DFT results

| Compound | Symmetry | Case | Theory | Remark | Result |
|---|---|---|---|---|---|
| tetragonal HfSeTa | P4/nmm | - | r2SCAN+D3(BJ) | - | electronic DOS in a window of about ±0.2 eV centered on the Fermi energy 0.563 states/eV per atom |
| monoclinic NbTaTi10 | C2/m | - | optB88-vdW | doubtful: it includes the strain energy of another functional's geometry | formation energy from the elements 0.07 eV atom⁻¹ |
| trigonal Ag2Pt | P-3m1 | (10-11) surface, 4.6 Å film | HISS | doubtful: it includes the strain energy of another functional's geometry | surface energy per unit area 1.39 J/m² |
| SrRhPdP2 | I-4m2 | - | MACE-MPA-0 (machine-learned potential) | without LO-TO splitting | highest-frequency Γ mode without LO–TO splitting 297 1/cm |
| Ba2Pt3AuGa4 | P-4m2 | Al substituting for Pt (4-fold site), 1 in 12 | N12 | doubtful: it includes the strain energy of another functional's geometry | substitution energy E_sub 0.86 eV |
| trigonal Bi2SY3 | P-3m1 | - | DFT-HSE06 | - | electronic DOS in a window of about ±0.4 eV centered on the Fermi energy 0.263 states/eV per atom |
| monoclinic Ag3CaGa3 | P21/m | (010) surface, 8.7 Å film | PET-OMAD-S (machine-learned potential) | - | surface energy per unit area 0.79 J/m² |
| trigonal Se2Te4W3 | P3m1 | As atom occupying a Se lattice site (site 2 of 2), 1 in 8 | DFT (LDA) | doubtful: the moment doesn't fit the electron count, so bands are partly filled on this k-mesh | total spin moment per cell 0.500 Bohr magnetons; maximum spin magnetic moment on a single atom 0.101 Bohr magnetons |